Simulation summary

amorphous InGaZnO4 with 6.9 OH per nm², tetrakis(dimethylamido)hafnium adsorbed, 1.16 nm² cell by transition-state theory on rev-vdW-DF2//r2SCAN+rVV10 (remark: not checked against measurements; a lower, reacted state exists; one patch of a glass that a learned potential made; the slab has a lower form) => activation energy of non-dissociative desorption at 250 °C (Arrhenius) 2.28 eV, base-10 logarithm of the rate constant for desorption of the intact molecule in s⁻¹ at 150 °C -4.2, base-10 logarithm of the rate constant for desorption of the intact molecule in s⁻¹ at 250 °C 1.0, base-10 logarithm of the rate constant for desorption of the intact molecule in s⁻¹ at 350 °C 4.5, base-10 logarithm of the rate constant for desorption of the intact molecule in s⁻¹ at 450 °C 7.0
amorphous SiO2 with 4.1 OH per nm², reaction O-[C3H9Si]* + Ru(acac)2(CO)2 → O-Ru(acac)(CO)2* + [C3H9Si]acac (Ru(acac)2(CO)2 = bis(acetylacetonato)dicarbonylruthenium) at a full inhibitor layer of (dimethylamino)trimethylsilane (bound by SiMe3(NMe2) + H* → SiC3H9* + C2H7N; 2.8 per nm²), 1.45 nm² cell by ωB97M-V//r2SCAN+rVV10 (remark: not checked against measurements; from a constrained structure, not a true saddle; one patch of a glass that a learned potential made; the slab has a lower form) => saddle-point energy relative to the isolated reactants 2.68 eV, activation barrier relative to the adsorbed state 3.62 eV